At the ωB97M-V//ωB97X-D3(BJ) level, gaseous MnCp(CO)(OH2) (name: aqua(carbonyl)(cyclopentadienyl)manganese) (remark: not checked against measurements; a ground state's spin is unsure) shows an IP_vert of 6.03 eV and a first adiabatic ionization energy of 5.43 eV.

At the DFT-r2SCAN level, a Ga vacancy with added H near the interface of SiO2 on the polar faces of GaN (3.3 Å into the GaN from interface 1, the Ga face, (0001), of GaN against SiO2) (remark: one site in one model; this method missed its lab check) shows a relaxed N-H bond length, charge -2 of 1.031 Å, an ωe of the N-H stretch, charge state -2 of 3280 cm⁻¹, an anharmonic N-H stretch wavenumber, charge state -2 of 3104 cm⁻¹, a harmonic ω(N-D) at charge state -2 of 2397 cm⁻¹ and an anharmonically corrected N-D stretch wavenumber for charge state -2 of 2303 cm⁻¹.

At the DFT-HSE06 level, interstitial C near the nitrided SiO2/4H-SiC(11-20) interface (0.1 Å into amorphous SiO2 from interface 2, bonded to 1 H + 1 N + 1 Si at charge +2 and to 1 O + 2 Si at charge -2) (remark: one site in one model; its rebonding leaves an atom further out short of a bond; this method missed its lab check) shows an isotropic C-13 hyperfine parameter of the atom with the largest spin population, charge -1 of 75.8 MHz.

According to DFT-HSE06, V_O in theta-Al2O3 (at the O site with 3 Al neighbors (average distance 1.79 Å), spin moment 1 μB in the +1 charge state and 0 μB in the 0 charge state, with the +1 charge state in a metastable structure) (remark: one charge is never the lowest (negative U); such energies were too low in their lab check) has a vertical emission energy for radiative capture of an electron by the defect in charge state +1 of 2.29 eV, a vertical photoionization energy for electron emission from charge state 0 of 5.40 eV, a vertical emission energy for radiative hole capture at charge state 0 of 1.18 eV and an optical ionization energy (vertical) for hole detrapping from charge +1 of 4.29 eV.

At the DFT (LDA) level, an SnS-type monolayer of PbSnSSe (Sn and Se above, Pb and S below) (in a form with no polar shift, on the polar form's lattice) (remark: not checked against measurements; it has no polar well) shows an energy difference ΔE relative to the polar phase of 0.01 meV per 4-atom cell.

At the RPBE on r2SCAN+rVV10 geometries level, a wurtzite Al0.67Sc0.33N(0001) capacitor with short-circuited Mo(110) electrodes (8 cation planes thick, ordered alloy with zigzag chains of the rarer cation, bcc Mo strained to fit the film, abrupt single-domain model, with 1 N removed and 1 O added for each outermost cation at its top interface, polarized toward the top interface) (remark: not checked against measurements) shows an Ez in the film (+z along the out-of-plane polarization) of 0.2 MV/cm.

According to DFT-HSE06, the Nb_Sn-Ga_Sn complex in rutile SnO2 [No. 136] (charge +1, spin 1/2, about Cs symmetry, nucleus: Ga with 5 O at 1.91 to 2.17 Å, part of the defect, 2.17 Å from the atom with the most spin) (remark: the isotropic part lacks core polarization) has a principal value of A(⁶⁹Ga) closest to zero of -32.3 MHz, an intermediate-magnitude principal value of the ⁶⁹Ga hyperfine tensor of -34.0 MHz and a principal value of A(⁶⁹Ga) with the greatest magnitude of -35.7 MHz.

According to DD-PBE0 on HSE06 geometries, F_O in ZrSiO4 [No. 141] (charge 0, spin 1/2, about Cs symmetry, nucleus: Zr with 8 O at 2.12 to 2.31 Å, 3.63 Å from the atom with the most spin) (remark: this charge is never the stable one) has a Voronoi atomic spin population ρ of 0.008 electrons.